Compound, Space group, Case, Functional, Remark, Result
aqueous cleavage of the B-O bond of [B(OH)F2-OSiH3]⁻ (a cluster model of borosilicate glass) by acid hydrolysis with H3O⁺, -, "3 additional explicit water molecules, 1 M etchant, direct pathway without an adduct, not the lowest path found", ωB97M-V/C-PCM//B3LYP-D4, this method missed its lab check, Gibbs energy barrier at 25 °C (largest rise from the reactants or any minimum reached first) 59.6 kJ/mol
the gas-phase dissociative ionization e⁻ + WClBr → WBr⁺ + Cl + 2 e⁻, -, -, CCSD(T)//ωB97X-D3(BJ), not checked against measurements; a ground state's spin is unsure, thermochemical threshold energy at 0 K 12.27 eV
gas-phase reaction MoOCl3 → MoOCl2 + Cl, -, -, ωB97M(2)//PBE0-D3(BJ), -, reaction enthalpy at 298 K 325.2 kJ/mol
"adsorbed SF4 on alpha-cristobalite SiO2(101), 4.9 single SiOH/nm²", -, molecularly adsorbed at 0.61 per nm², r2SCAN+rVV10, -, deformation energy of the surface 0.20 eV; deformation energy of the adsorbate 0.15 eV; interaction energy of the deformed adsorbate and surface -0.90 eV; nonlocal dispersion term of the adsorption energy -0.19 eV; zero-point energy change on adsorption 0.02 eV; highest harmonic wavenumber of the adsorbate 867 cm-1
amorphous Al2O3 with 7.2 OH per nm², -, "reaction O-H* + BuCCH → O-(BuCCH·H)* (BuCCH = 1-hexyne), 1.11 nm² cell", ωB97M-V//r2SCAN+rVV10, not checked against measurements; includes a surface proton's move; one patch of a glass that a learned potential made; other bonds change too; the slab has a lower form, reaction energy (from the separated reactants to the adsorbed products) -0.78 eV
polar Pca2₁ phase of ZrO2 with 6.25 cat.% Ce, -, "(111) film, -1% biaxial strain, Zr30Ce2O64 SQS cell, homogeneous polarization switching with polar and spacer layers interchanged", GGA-PBEsol, not checked against measurements, "switching barrier 28.1 meV per formula unit; energy of the reversed state relative to the start, with the dopants left in place 0.0 meV per formula unit; spontaneous polarization (half the charge switched along c) 52.9 μC/cm²"
perovskite SrTiO3 with 1 Hf for Ti in 4 formula units, -, "stress-free, space group P1, pseudocubic axes a ≤ b ≤ c, single domain at 0 K and fixed strain", r2SCAN+rVV10 with PBEsol's Born charges and ε∞, "this method missed its lab check; a very soft mode makes the permittivity uncertain along one axis; functionals disagree over twofold along one direction; the cell is polar, so this may be a frozen ferroelectric's response; its symmetry isn't settled; omits the quantum motion that keeps real SrTiO3 non-polar", lowest principal static permittivity 46.9; middle principal static permittivity 245; highest principal static permittivity 336
gaseous Co(allyl)⁺, -, "doublet, cation of: (allyl)cobalt", ωB97X-D3(BJ), -, Hirshfeld charge on the Co atom 0.60 e; Hirshfeld charge on the allyl ligand 0.39 e; Hirshfeld spin population on the Co atom 1.53; Hirshfeld spin population on the allyl ligand -0.53
SiCl3F/t-MoSi2(112) (Si-terminated), -, -, rev-vdW-DF2, this method missed its lab check, "adsorption energy (negative if bound) -0.39 eV; formation energy (against HF(g), SiH4(g), HCl(g) and H2(g)) -4.02 eV"
bare W(110), -, "reaction Hf(NMe2)4 → C8H23HfN4* + H* (by C-H scission; Hf(NMe2)4 = tetrakis(dimethylamido)hafnium) at a full inhibitor layer of N,N-dimethylaniline (bound by PhNMe2 → C8H10N* + ½ H2; 2.0 per nm²), less one molecule per cell,, 1.48 nm² cell, gas at 10 Pa", transition-state theory on optB88-vdW//r2SCAN+rVV10, not checked against measurements; assumes that the H is carried off; with estimated vibrations, "log10 of the net rate per site in s⁻¹, ignoring competing reactions (150 °C) -1.2; log10 of the net rate per site in s⁻¹, ignoring competing reactions (250 °C) -2.3; log10 of the net rate per site in s⁻¹, ignoring competing reactions (350 °C) -3.0"
CH2CNHCH adsorbed on Co(0001), -, -, rev-vdW-DF2, -, net Bader charge on the adsorbate -0.74 e; work function change on adsorption (one adsorbate per 0.85 nm²) -0.97 eV; highest harmonic wavenumber of the adsorbate 3307 cm-1
dissociation of adsorbed SiCl2 into adsorbed SiCl and Cl on Rh(211), -, -, harmonic transition-state theory on RPBE//rev-vdW-DF2, -, "log10 of the forward rate constant in s⁻¹ (200 °C) 12.2; log10 of the forward rate constant in s⁻¹ (300 °C) 12.2; log10 of the forward rate constant in s⁻¹ (400 °C) 12.3; log10 of the backward rate constant in s⁻¹ (300 °C, per site at unit coverages) 1.0; log10 of the reaction probability per collision from the gas (300 °C) 0.0"
layered hexagonal (held flat) AlN with Ca on 8.33% of the cation sites and O on 8.33% of the anion sites, -, "stress-free, one quasi-random Al44Ca4N44O4 cell", HSE06 on r2SCAN+rVV10 geometries, not checked against measurements, energy relative to the wurtzite phase 205.7 meV per formula unit
rhombohedral GaInO4Zn, #160, "indium monovacancy (V_In), orientationally averaged, ordered configuration, 1×10²⁰ cm⁻³ defects in the -3 charge state, without scattering by free carriers", r2SCAN + T-matrix and Boltzmann transport, "this method missed its lab check on dopants that give free carriers; the defect's scattering is probably a little low; the real, disordered material conducts heat much less well; probably a little high, from the phonon mesh; a lower structure may have been missed; this charge state may not be the stable one", reduction of the lattice thermal conductivity at 300 K 33 %; added thermal resistivity at 300 K 20 m K/kW
"amorphous multicomponent oxide with In, Ga and Zn cations in a mole ratio of 2:1:1", -, "Ga atom (bonded to 5 O; 2.48 Å from the defect) at an O vacancy (charge 0; the missing O was bonded to 2 Ga and 1 Zn; nearest metals Zn at 1.5 Å, Ga at 1.6 Å, Ga at 2.3 Å, Ga at 2.5 Å and Ga at 3.4 Å)", LAK on r2SCAN geometries, such values missed their lab check; a learned potential made the glass, quadrupole coupling C_Q of ⁷¹Ga -10.2 MHz
oxygen vacancy in amorphous indium–gallium oxide (In:Ga atomic ratio 1:2), -, "180-atom supercell, sample 3, E_F at the CBM, referenced to ½O2", DD-PBE0, a learned potential made the glass; not checked against measurements, formation energy at the most stable site (charge +2) 3.43 eV; formation energy at the most stable site (charge 0) 2.89 eV
fluorinated monoclinic HfO2(-111) with a surface F density of 18.3 × 10¹⁴ cm⁻², -, "surface O atom (bonded to 3 Hf; 4.7 Å below the adsorbate-free surface's top heavy atom; one of 3 alike) beside intact adsorbed SiMe3Cl, adsorbate coverage of 0.76 per nm²", r2SCAN+rVV10, "the surface is metastable, as it has a lower form; a bond of the surface opens", shortest bond length O-Hf 2.04 Å; longest bond length O-Hf 2.09 Å
"surface-bound Al(N(CH3)3) on RhAl (110), Al/Rh-terminated", -, -, optB88-vdW//rev-vdW-DF2, the same calculation in rev-vdW-DF2 missed its lab check, "formation energy (against Al(s), CH4(g), NH3(g) and H2(g)) 0.46 eV"
single Sn_Al defect 2.8 Å beneath the Al-terminated RuAl(100) surface, -, -, BEEF-vdW on rescaled rev-vdW-DF2 geometries, the same calculation in rev-vdW-DF2 missed its lab check on pure metals, "substitution energy (Sn taken from solid α-Sn, Al returned to solid Al) 1.47 eV; segregation energy (from the like site 5.8 Å deep, negative if this site is favored) 0.07 eV"
diamond cubic Si, Fd-3m, "In on Si's site, net spin 1 μB at charge 0 and 0 μB at charge -1", HSE, "the carrier changes its orbital on the way; depends on the cell's size; such barriers missed their lab check, and real ones can be far lower", Marcus capture barrier (hole capture at charge -1) 0.04 eV
breakdown of CCCHCHCC already adsorbed on molybdenum (111) into CHCHCC* and C2*, -, -, r2SCAN+rVV10//rev-vdW-DF2, the same calculation in rev-vdW-DF2 missed its lab check, activation barrier from the adsorbed reactant 1.25 eV
the gas-phase ion-pair formation e⁻ + RuCl(OH) → RuCl⁺ + OH⁻ + e⁻, -, -, CCSD(T)//ωB97X-D3(BJ), not checked against measurements, thermochemical threshold energy at 0 K 10.27 eV
an isolated pair of neutral Rb and Hf atoms, -, "lowest electronic state found, relative to the separate atoms", scalar-relativistic LDA, "not checked against measurements; lacks spin-orbit coupling, which matters here", interaction energy (3 Å apart) -0.495 eV
tetragonal B2C2Lu, #127, structure optimized with r2SCAN, HSE, -, ballistic conductance per area (across the (001) plane) 0.555 ×10¹⁵ S/m²; ballistic conductance per area (across the (100) plane) 0.490 ×10¹⁵ S/m²; ballistic conductance per area (across the (110) plane) 0.494 ×10¹⁵ S/m²; ballistic conductance per area (across the (101) plane) 0.511 ×10¹⁵ S/m²; ballistic conductance per area (across the (111) plane) 0.507 ×10¹⁵ S/m²